Calculated properties

AsPN₂Cl₄ in Cm; PBE+D3(BJ); cell parameter a 6.662 Å; lattice parameter b 11.50 Å; unit-cell edge length c 4.975 Å; D_calc 2.401 g/cm^3; average nearest-neighbour interatomic distance 1.867 Å; lattice parameter β (conventional cell) 90.37 °
fluorite-type CoSi₂; MS2; DOS within ~0.2 eV of EF 0.337 states/eV per atom; ⟨vF⟩ 7.584 10⁵ m/s
ordered AlP₀.₅As₀.₅ in Cm; PBE (remark: doubtful: it includes the strain energy of another functional's geometry); ΔEf -0.55 eV/atom
ordered InTe₀.₅Se₀.₅ in R3m; LDA (remark: doubtful); GH 14.25 GPa; E_VRH 36.49 GPa; elastic tensor component C11 63.50 GPa; elastic tensor component C12 20.43 GPa; elastic tensor component C13 15.47 GPa; elastic tensor component C33 33.44 GPa
HfGeO₄ in Pmmm; PBE; ΔEf -2.49 eV/atom
V₂RuFe in P4/mmm, biaxially strained by +1.6% in the (100) plane; PBE; DOS within ~0.2 eV of EF 1.155 states/eV per atom; spin polarisation of the electronic states near the Fermi level 41.44 %; maximum local spin moment 1.440 μB
Hf₂ZrTi₂N₅ in I4/mmm; PBE; ΔEf -1.72 eV/atom
CoTa2O6 in P42/mnm, spins ferromagnetic; r²SCAN; maximum local spin moment 2.688 μB
CuGaAsCl in I2₁2₁2₁, 8 GPa; PBE; calculated band gap Eg 0.61 eV
zinc-blende HgSe in F4̄3m; MACE-MPA-0 (machine-learned potential); bulk modulus K 40 GPa [measured: bulk modulus = 50 GPa (zincblende)]
1T-NbSe₂; LDA; DOS within ~0.2 eV of EF 0.548 states/eV per atom; ⟨vF⟩ 5.146 10⁵ m/s
PtSe2, sheet, +0.5% uniaxial strain in its plane, at right angles to a shortest lattice vector; HSEsol; E_vac − E_VBM 6.19 eV